DFT results

formula; case; method; remark; result
reaction Al(C2H5)(Cp)* → Al(C2H5)* + (Cp)* on Al/Ru-terminated RuAl(110); -; harmonic transition-state theory on RPBE//rev-vdW-DF2; an adsorbate's ring lies on the surface, and has nearly left its metal; "log10 of the forward rate constant in s⁻¹ (200 °C) 12.4; log10 of the forward rate constant in s⁻¹ (300 °C) 12.5; log10 of the forward rate constant in s⁻¹ (400 °C) 12.7"
α-In2Se3-type monolayer of Al2SeTe2 (Se-Al-Te-Al-Te from the bottom); top-tetrahedral reversed form strained to the lattice of the bottom-tetrahedral polar form; HSE06 on r2SCAN+rVV10 geometries; not checked against measurements; "valence band maximum relative to the vacuum above (at Γ) -4.525 eV; conduction band minimum relative to the vacuum above (at 0.96 of the way from Γ to M) -2.960 eV"